Crystal; Space group; Theory; Remark; Energy difference ΔE with respect to the P2/m phase [meV atom⁻¹]
gallium aluminum nitride GaAlN2; Pm, No. 6; LDA; doubtful: it includes the strain energy of another functional's geometry; -3.49
intermetallic TaW; Cmmm, No. 65; PET-OMAD-S (machine-learned potential); -; -12.59
orthorhombic lanthanum scandate; Pnma, No. 62; PBEsol; -; -201.8
L12 Ni3Fe; Pm-3m, No. 221; EAM (force field); -; -57.98